Formula, Symmetry, Method, Result
C12H16MgO8, P2_1/c, r2SCAN+rVV10, average Mg Bader charge 1.78 e; average H Bader charge 0.13 e; average C Bader charge 0.52 e; average O Bader charge -1.26 e
MnPd14Al, P4/mmm, DFT-r2SCAN, minimum Pd–Al interatomic distance 2.71 angstrom; Pd–Pd nearest-neighbor distance 2.72 angstrom; minimum Mn–Pd interatomic distance 2.73 angstrom